HSE gives ordered Cd$_{0.75}$Zn$_{0.25}$S$_{0.75}$Se$_{0.25}$ in Cm, #8 a calculated width of the largest electronic gap close to E$_{F}$ of 1.959 eV and a calculated highest occupied to lowest unoccupied eigenvalue gap of 1.959 eV. LDA gives Sr$_{2}$GeO$_{4}$ in Ama2, #40 a calculated width of the largest electronic gap close to E$_{F}$ of 3.157 eV and a calculated highest occupied to lowest unoccupied eigenvalue gap of 3.157 eV. r2SCAN+D3(BJ)-ATM predicts that a neutral missing rubidium atom (next to 1 Au and 5 Br) in Rb$_{4}$AuBr$_{3}$ in Cmmm, #65 (supercell of 32 atoms) has a calculated width of the largest electronic gap close to E$_{F}$ of 3.563 eV and a calculated highest occupied to lowest unoccupied eigenvalue gap of 0.022 eV. MS-PBEl predicts that substitutional germanium on the boron site in NaBC in P-6m2, #187 (substitution level 1/12) has a calculated width of the largest electronic gap close to E$_{F}$ of 0.485 eV and a calculated highest occupied to lowest unoccupied eigenvalue gap of 0.000 eV.